Simulation summary

RPBE//rev-vdW-DF2 predicts that the reaction Mo(N(CH3)2)4* → Mo(N(CH3)2)3* + N(CH3)2* on Mo(321) precovered with 5.4 Si per nm² (1.67 nm² cell) (remark: the barrier may be too high, as the path starts above the reactants' lowest state; only an estimate, as no saddle converged) has a transition-state energy relative to the gas-phase reactant of 1.21 eV.
optB88-vdW//rev-vdW-DF2 predicts that the decomposition of MoOCl4* to MoOCl3* + Cl* over silicon-terminated tetragonal MoSi2(112) with preadsorbed hydrogen (7.3 atoms/nm²) (1.24 nm² cell) (remark: the same calculation in rev-vdW-DF2 missed its lab check on clean surfaces' barriers; the saddle has no imaginary mode on a rigid slab; the surface itself rearranges; the layer rearranges into a higher form than its reference, and a lower one may exist; any barrier to entering the layer is left out) has a transition-state energy relative to the gas-phase reactant of -2.05 eV.
RPBE//rev-vdW-DF2 gives the dissociation of adsorbed CH3OH to adsorbed CH3O and H on Ir(211) with 1.6 preadsorbed acetylacetonate ligands per nm² (1.82 nm² cell, acac: acetylacetonate) (remark: the layer has a lower arrangement that the search missed; the barrier may be too high, as the path starts above the reactants' lowest state; the search may have missed a lower arrangement of the layer; any barrier to entering the layer is left out) a transition-state energy relative to the gas-phase reactant of 0.34 eV.
RPBE//rev-vdW-DF2 predicts that F loss from RuF5* to give RuF4* and F* on the Al-terminated (100) facet of RuAl already carrying 14.9 Al adatoms per nm² (1.07 nm² cell) (remark: the surface itself rearranges; the layer is metastable; further bonds break past the saddle; the top lies below the separated reactants or products) has a transition-state energy relative to the gas-phase reactant of -6.16 eV and a ΔE_TS relative to the clean surface (gas-phase reference for both) of 1.05 eV.
rev-vdW-DF2 gives the reaction Ni(dmap)2* → Ni(CH3N(CH3)CH2C(CH3)O)(dmap)* + H* on Al/Ni-terminated NiAl(110) precovered with 2.4 CH3 per nm² (1.64 nm² cell, dmap: 1-dimethylamino-2-propoxide) (remark: this method missed its lab check on clean surfaces' barriers; any barrier to entering the layer is left out) a transition-state energy relative to the gas-phase reactant of -0.59 eV.
RPBE//rev-vdW-DF2 predicts that the N2H4* → NH2NH* + H* step on an Ru(10-15) slab with 1.2 chd per nm² already adsorbed (1.69 nm² cell, chd: 1,3-cyclohexadiene) (remark: any barrier to entering the layer is left out) has a transition-state energy relative to the gas-phase reactant of 0.25 eV.
optB88-vdW//rev-vdW-DF2 predicts that the reaction Cu(P(CH3)3)(Cp)* → Cu(Cp)* + P(CH3)3* on Al-terminated θ-CuAl2(001) precovered with 21.9 Cu per nm² (1.83 nm² cell) (remark: the same calculation in rev-vdW-DF2 missed its lab check on clean surfaces' barriers; the layer has a lower arrangement that the search missed; the layer is metastable) has a transition-state energy relative to the gas-phase reactant of -2.55 eV and a ΔE_TS relative to the clean surface (gas-phase reference for both) of -0.97 eV.
optB88-vdW//rev-vdW-DF2 gives RhCl(PF3)2* → Rh(PF3)2* + Cl* on Rh(111) precovered with 6.4 CH3/nm² (1.57 nm² cell) (remark: the same calculation in rev-vdW-DF2 missed its lab check on clean surfaces' barriers; the saddle has no imaginary mode on a rigid slab; any barrier to entering the layer is left out) a transition-state energy relative to the gas-phase reactant of -2.79 eV.
optB88-vdW//rev-vdW-DF2 predicts that the reaction Ti(C6H6)2* → Ti(cyclo[CCHCHCHCHCH])(C6H6)* + H* on Si-terminated C54-TiSi2(111) precovered with 17.6 Ti per nm² (1.82 nm² cell) (remark: the same calculation in rev-vdW-DF2 missed its lab check on clean surfaces' barriers; the surface itself rearranges) has a transition-state energy relative to the gas-phase reactant of -3.94 eV and a ΔE_TS relative to the clean surface (gas-phase reference for both) of -3.48 eV.
optB88-vdW//rev-vdW-DF2 predicts that Cl transfer to the surface (Ta(CH3)3Cl2* → Ta(CH3)3Cl* + Cl*) on the Si-terminated TaSi2(10-12) slab with a preadsorbed Ta layer of 17.7 atoms nm⁻² (1.53 nm² cell) (remark: the same calculation in rev-vdW-DF2 missed its lab check on clean surfaces' barriers; the layer has a lower arrangement that the search missed; the barrier may be far too high, as the path may not begin at the reactant's lowest pose; the surface itself rearranges) has a transition-state energy relative to the gas-phase reactant of -4.62 eV and a ΔE_TS relative to the clean surface (gas-phase reference for both) of -3.77 eV.
rev-vdW-DF2 predicts that the SiH2I2* → SiHI2* + H* elementary reaction on Si-terminated PtSi ((011) facet, axes b < a < c) with an Pt precoverage of 17.7 per nm² (1.58 nm² cell) (remark: this method missed its lab check on clean surfaces' barriers; the saddle is mainly another motion than the bond's breaking) has a transition-state energy relative to the gas-phase reactant of -1.34 eV and a ΔE_TS relative to the clean surface (gas-phase reference for both) of -1.10 eV.
RPBE//rev-vdW-DF2 predicts that the reaction Ni(CH2CHCH2)(Cp)* → Ni(CH2CHCH2)* + (Cp)* on Si-terminated NiSi2(111) precovered with 5.2 CH3 per nm² (1.15 nm² cell) (remark: DFT didn't follow the whole path) has a transition-state energy relative to the gas-phase reactant of 1.88 eV.
r2SCAN+rVV10//rev-vdW-DF2 gives the decomposition of SiH2Cl2* to SiHCl2* + H* over silicon-terminated tetragonal WSi2(112) with preadsorbed tungsten (18.5 atoms/nm²) (1.24 nm² cell) (remark: the same calculation in rev-vdW-DF2 missed its lab check on clean surfaces' barriers; the layer is metastable; only an estimate, as no saddle converged; a reactant or product has no intact minimum; further bonds break past the saddle) a transition-state energy relative to the gas-phase reactant of -4.27 eV.
RPBE//rev-vdW-DF2 gives the reaction N2* → 2 N* on Al/Cu-terminated η2-CuAl(001) (axes b < c < a) a transition-state energy relative to the gas-phase reactant of 2.20 eV.
r2SCAN+rVV10//rev-vdW-DF2 gives the reaction Co(CO)3(NO)* → Co(CO)3* + NO* on Co/Si-terminated CoSi(100) precovered with 12.8 H per nm² (1.17 nm² cell) (remark: the same calculation in rev-vdW-DF2 missed its lab check on clean surfaces' barriers; the layer rearranges into a higher form than its reference, and a lower one may exist; only an estimate, as no saddle converged; the slab's lower magnetic state isn't used; further bonds break past the saddle) a transition-state energy relative to the gas-phase reactant of -0.14 eV.
RPBE//rev-vdW-DF2 predicts that the reaction Co(acac)3* → Co(acac)2* + acac* on Si-terminated CoSi2(111) precovered with 4.0 Si per nm² (1.49 nm² cell, acac: acetylacetonate) (remark: DFT didn't follow the whole path) has a transition-state energy relative to the gas-phase reactant of 0.66 eV.